LiCaRh2In2 (space group No. 11) by DFT (r2SCAN) -> volume 20.1 Å³/atom
Gd6BSb2 (space group No. 189) by DFT (PBE) -> calculated band gap 0.00 eV
BaTcTeO6 (space group No. 13) by DFT (r2SCAN) -> volume 15.7 Å³/atom
Al2Si4O9F4 (space group No. 5) by DFT (r2SCAN) -> volume 12.3 Å³/atom
GdReB2 (space group No. 62) by DFT (r2SCAN) -> density 11.82 g/cm³, cohesive energy 6.49 eV/atom, states at Fermi level 0.14 per eV per atom
HfNiB2 (space group No. 62) by DFT (r2SCAN) -> formation energy -0.78 eV/atom
WRu3Ga2 (space group No. 129) by DFT (r2SCAN) -> volume 13.9 Å³/atom
LiBeP (space group No. 129) by r²SCAN+rVV10 -> calculated least direct gap 1.96 eV
β-BaZn2As2 (space group I4/mmm), no spin by DFT (r2SCAN) -> density 6.02 g/cm³, cohesive energy 2.96 eV/atom, states at Fermi level 0.01 per eV per atom
perovskite KVF3 (space group No. 221), element: V by PBEsol+U+V (U and V by linear response) -> band gap by PBEsol+U+V 4.05 eV
Zr2SnS6 (space group No. 164) by r²SCAN+rVV10 -> formation energy -1.37 eV/atom
Lu4Ta2O11 (space group No. 2) by DFT (PBE) -> density 9.57 g/cm³, cohesive energy 7.24 eV/atom
Sr2CoMoO6 (space group No. 12) by PBE+U -> magnetic moment 0.00 μB/atom
RbPdBr3 (space group No. 221) by DFT (r2SCAN) -> volume 28.5 Å³/atom
KMnCl3 (space group Imma) by a study of an altermagnet's splitting in HSE06 (with r²SCAN+U+rVV10's k-mesh correction) (remark: from a coarse k-mesh) -> mean altermagnetic splitting in HSE06 0.013 eV
Ca2MnAlO5 (space group Ima2) by r²SCAN+U -> largest atomic moment 3.37 μB, magnetisation 0.43 T, size of the spin polarisation at Fermi level 100 %, lead of parallel spins over the best other order 4 meV per magnetic atom